First-principles data

formula; space group; system; theory; remark; result
bare anatase TiO₂(101) after bromine-for-oxygen substitution (0.9 O nm⁻² replaced, Br:O exchange ratio 2:1); -; simulation cell with a 1.16 nm² cross-section parallel to the surface; HSE06//r2SCAN+rVV10; -; "slab VBM vs. vacuum -7.78 eV; LUMO energy of the slab with respect to the vacuum level -5.09 eV"
thorium impurity at the CSL Σ9 (221)[11̄0] symmetric tilt boundary in fcc iridium; -; solute coverage of one atom per 0.89 nm²; PBEsol; only its sign in r2SCAN was checked against measurements; Rice-Wang embrittlement energy per solute atom, signed negative for embrittlers and positive for cohesion enhancers, solute at its lowest-energy site on either fracture surface -2.52 eV
amorphous SiO2 with 4.1 OH per nm²; -; "band of the bend of OH bonded to Si (mixed with the Si-O stretch of OH bonded to Si; motion of the slab's own bonds; the lower in wavenumber of 2 such; one mode per cell) at the reacting site before the step O-H* + Si(nPr)Cl3 → O-Si(nPr)Cl2* + HCl, 1.5 nm² cell"; PBEsol; "not checked against measurements; one small patch, and a learned potential made the glass; less sure, as it couples to atoms that were held"; IR intensity per cell with the field normal to the surface 21 km/mol
gas-phase SiHCl₃···AlI₃ adduct formed prior to ligand exchange to SiHCl₂I and AlClI₂; -; singlet state; r2SCAN-D4//ωB97X-D3(BJ); not checked against measurements; ΔH(298 K) relative to separated reactants -22.2 kJ mol⁻¹
amorphous HfO₂ surface with an OH density of 6.7 nm⁻²; -; reaction imidazole → N2C3H3* + H* (by N-H scission), cell footprint 1.19 nm²; r2SCAN+rVV10; one patch of a glass that a learned potential made; "Bader atomic charge of the Hf atom taking part in the reaction, at the transition state 2.72 e; Bader atomic charge of the O atom taking part in the reaction, at the transition state -1.29 e; Bader atomic charge of the H atom taking part in the reaction, at the transition state 0.60 e"
short-circuited CoSi₂/o-Hf₀.₅Zr₀.₅O₂/CoSi₂ heterostructure (polar Pca2_1 phase, Si-terminated electrodes, all layers (001)-oriented); -; 8 cation planes thick, ordered alloy, fluorite-type CoSi2 strained to fit the film, abrupt single-domain model, polarization counted from cubic fluorite, with 1 O removed for each outermost cation at its top interface, polarized toward the top interface; LDA on r2SCAN+rVV10 geometries; "the same calculation in HSE06 missed its lab check; the electrode is strained by up to 5.1%"; "Φn (P pointing away from the interface) 1.02 eV; electron barrier height for polarization directed toward the interface 0.35 eV; depth of the valence-band maximum below the electrode Fermi level (P away from the interface) 2.92 eV; Schottky barrier for holes ΦBp (P toward the contact) 3.59 eV"
elementary step NH₃* → NH₂* + H* over Ru(0001) in the presence of 1.3 adsorbed PhEt molecules per nm²; -; 1.59 nm² cell, PhEt: ethylbenzene; RPBE//rev-vdW-DF2; -; "Ea from the adsorbed reactant 1.67 eV; Ea of the reverse step, with the products adsorbed apart as the reference 1.68 eV; transition-state energy referenced to the vapor-phase reactant 1.24 eV"
the aqueous cleavage of the Si-C bond of Si(OH)3-CH2SiH3 (a cluster model of SiC or SiCO) by F⁻; -; 4 further explicit waters, etchant at 1 mol/L, associative path; B3LYP-D4/C-PCM; this method missed its lab check; ΔG(lower → upper point) at T = 25 °C using the barrier-determining pair from ωB97M-V 157.3 kJ mol⁻¹
low-density amorphous InGaZnO₄ (5.24 g/cm³); -; "O atom (bonded to 1 Ga and 2 Zn; 3.83 Å from the defect) at an O vacancy holding one H (charge +1; as H on metal; the missing O was bonded to 2 In, 1 Ga and 1 Zn; nearest metals Ga at 1.8 Å, Zn at 2.0 Å, In at 2.5 Å, In at 3.1 Å and In at 3.7 Å)"; r2SCAN; "not checked against measurements; a learned potential made the glass; without the cell's charged background, about 0.2 eV higher per unit of positive charge; with the core hole its sign may differ"; "O 1s binding energy shift in the initial-state approximation, relative to the O mean in the pristine film 0.19 eV; change in the atom's initial-state O 1s binding energy on introducing the defect 0.21 eV"
4H-SiC; -; H–O complex (Hᵢ–Oᵢ), 4H polytype, charge 0, spin 1/2, about C1 symmetry, nucleus: H with 1 C at 1.09 Å, part of the defect, 2.24 Å from the atom with the most spin; PBEsol on HSE06 geometries; this charge is never the stable one; "A_iso(¹H) -0.94 MHz; T(¹H) (A∥ = A_iso + 2T) 1.25 MHz; integrated spin magnetization in the atom's Voronoi volume 0.010 electrons"
β-Ga₂O₃; C2/m, No. 12; Ga-site vacancy, 4-fold O-coordinated Ga site, mean distance 1.84 Å, total magnetic moment 1 μB for q = -2 and 0 μB for q = -3, metastable configuration for q = -2; HSE06; "one charge is never the lowest (negative U); such values missed their lab check"; "lattice relaxation energy in charge state -2, starting from the relaxed structure of charge state -3 0.92 eV; mean number of phonons emitted (Huang–Rhys factor) on relaxing in charge state -2 from the charge -3 geometry 24; ħω_eff, charge state q = -2, along the -2/-3 configuration coordinate 31 meV; lattice relaxation energy in charge state -3, starting from the relaxed structure of charge state -2 1.44 eV; mean number of phonons emitted (Huang–Rhys factor) on relaxing in charge state -3 from the charge -2 geometry 37; ħω_eff, charge state q = -3, along the -2/-3 configuration coordinate 35 meV"
hydroxylated monoclinic ZrO₂(1̄11) surface (4.5 bridging OH/nm²); -; intact adsorbed aniline, surface coverage 0.75 nm⁻²; r2SCAN on r2SCAN+rVV10 geometries; a bond of the surface opens; vacuum-level shift upon adsorption (vs. the adsorbate-free surface) -0.16 eV
hexagonal La₂O₃; P3̄m1, No. 164; C dopant on a La site, charge +3, spin 1, about C1 symmetry, nucleus: O with 5 La at 2.70 to 2.79 Å and 2 O at 2.94 to 2.99 Å, with the most spin; DD-PBE0 on HSE06 geometries; "a lower, rearranged state exists; not fully relaxed"; "¹⁷O Fermi contact term -18.7 MHz; anisotropic part b of the ¹⁷O hyperfine interaction (A∥ = a_iso + 2b) -63.6 MHz; nuclear quadrupole coupling constant of ¹⁷O -16.1 MHz; integrated spin magnetization in the atom's Voronoi volume 0.905 electrons"
the reaction MoO2Br2* + H* → MoO2Br* + HBr* on Mo(321); -; -; rev-vdW-DF2; this method puts whole depositions too far uphill; reaction energy at infinite separation of the adsorbed species 2.12 eV
sapphire (Al₂O₃); -; migration of the Li interstitial, path: the lowest for long-range travel within one plane, charge +1; HSE06; "a rival form or path lies close; not checked against measurements"; "volume of migration, defined as +∂Em/∂p 6.3 Å3; biaxial strain sensitivity of the activation energy for migration, (001) plane, tension positive -131 meV/%; (∂Em/∂ε)_min over orientations, uniaxial stress along [100], tension positive -81 meV/%; highest change in migration barrier per unit tensile strain over all orientations, uniaxial stress along [100] -17 meV/%"
organosilicate glass (SiCOH) with CH3/Si = 1 (Si₂₂C₂₂O₃₃H₆₆ model); -; reaction Si-CH3 + H2 → Si-H + CH4 of one molecule with one Si-CH3 bond, transition-state geometry for breaking one typical 1.85 Å bond joining the target Si (neighbors: 3 O, 1 C) to the leaving C (neighbors: 3 H, 1 Si, angles to this bond 110°, 111° and 112°); r2SCAN+rVV10; "the glass is a bond-switching model; other bonds change too"; "imaginary normal-mode frequency with the remainder of the glass matrix immobilized 1257 cm^-1; distance between the attacked Si and the leaving C 2.20 Å; distance of the molecule's attacking hydrogen atom from the attacked silicon atom 1.67 Å; distance d(H–H) between the molecule's attacking atom and the atom being transferred 1.11 Å; interatomic distance between the departing C and the migrating H 1.36 Å"
Cu vacancy (V_Cu) in amorphous Cu₅₀Ta₅₀; -; averaged over sites; RPBE on r2SCAN geometries; "not checked against measurements; a learned potential made the glass; only 2 sites gave a value; sites were chosen for an easy hop of the host's atom"; defect formation energy with the Cu chemical potential taken from bulk Cu 1.05 eV
Si(100)-(2×1) with one OH and one H on each dimer (OH all on the same side of the row) and adsorbed COS; -; molecularly adsorbed at 0.85 per nm²; r2SCAN+rVV10; at best metastable, as a reacted form is lower in r2SCAN+rVV10; "total Bader charge summed over the adsorbate atoms, net of nuclear charge -0.01 e; vacuum level shift ΔE_vac due to adsorption -0.16 eV"
unimolecular decomposition of isolated Sb(OH)⁺ to OH and Sb⁺; -; -; ωB97M-V//ωB97X-D3(BJ); "not checked against measurements; an atom's spin-orbit lowering may be too small"; dissociation energy at 0 K 3.70 eV
gaseous CHF2O⁻; -; anion of: difluoromethoxy radical; ωB97M-V//ωB97X-D3(BJ); -; ground state multiplicity M 1
monoclinic (P21/c) Hf0.5Zr0.5O2 with Sc on 6.25% of the cation sites and compensating vacancies on 1.56% of the O sites; -; clamped to the polar phase's (001) plane at +1% biaxial strain, in its own lowest orientation, one quasi-random Hf15Zr15Sc2O63 cell; r2SCAN+rVV10; not checked against measurements; "smallest pseudocubic lattice constant 5.090 Å; bpc (apc ≤ bpc ≤ cpc) 5.231 Å; longest pseudocubic axis 5.293 Å"
wurtzite GaN with Zn on 8.33% of the cation sites and Zr on 8.33% of the cation sites; -; (0001) film at -2% biaxial strain, one quasi-random Ga40Zn4Zr4N48 cell, single domain; LDA; the same calculation in r2SCAN+rVV10 missed its lab check; effective piezoelectric coefficient d33,f of a clamped film along the film normal 2.36 pm/V
one Ir atom adsorbed on 2% biaxially tensile-strained free-standing monolayer h-BN with a single B vacancy; -; -; RPBE on r2SCAN+rVV10 geometries; "not checked against measurements; leaving the opening costs more"; penetration barrier through the sheet from the landing site 1.91 eV
single gas-phase pair of neutral Cu and Mo atoms; -; interaction energy as a fraction of the bare internuclear repulsion, lowest state identified; scalar-relativistic r2SCAN; not checked against measurements; "ratio of the interatomic potential to the unscreened nuclear Coulomb repulsion at 0.3 Å 0.134; ratio of the interatomic potential to the unscreened nuclear Coulomb repulsion at 0.35 Å 0.105; ratio of the interatomic potential to the unscreened nuclear Coulomb repulsion at 0.4 Å 0.0832; ratio of the interatomic potential to the unscreened nuclear Coulomb repulsion at 0.45 Å 0.0667; ratio of the interatomic potential to the unscreened nuclear Coulomb repulsion at 0.5 Å 0.0544; ratio of the interatomic potential to the unscreened nuclear Coulomb repulsion at 0.6 Å 0.0353"